Simulation summary

compound	space group	theory	surface energy [J/m²]
hexagonal HfP(11-22) surface	No. 187	r²SCAN+rVV10	1.88
orthorhombic DyLaO₃(001) surface	No. 62	r²SCAN	1.23
perovskite-type BLuRh₃(310) surface	-	r²SCAN	2.43
orthorhombic Cd₂GeP₄(001) surface	No. 62	r²SCAN	0.45